Within r²SCAN molecular dynamics, the recoil ejection of Mg from the surface of MgO(100) with 2 F substituted for each O at 5.7 per nm², from the bare surface (Mg kicked along the outward surface normal with 13.44 eV, bonded by 1 Mg-O and 4 Mg-F bonds, 0.16 Å beneath the topmost atom, 1.41 nm² supercell, T = 0 K, single trajectory) is found to have a kinetic energy of the magnesium atom's motion normal to the surface at 5.29 fs into the trajectory of 12.44 eV, a kinetic energy of the magnesium atom's motion normal to the surface at 10.91 fs into the trajectory of 10.28 eV, a kinetic energy of the magnesium atom's motion normal to the surface at 16.14 fs into the trajectory of 8.01 eV, a kinetic energy of the magnesium atom's motion normal to the surface at 23.41 fs into the trajectory of 5.66 eV, a kinetic energy of the magnesium atom's motion normal to the surface at 32.16 fs into the trajectory of 3.83 eV and a kinetic energy of the magnesium atom's motion normal to the surface at 40.87 fs into the trajectory of 2.77 eV.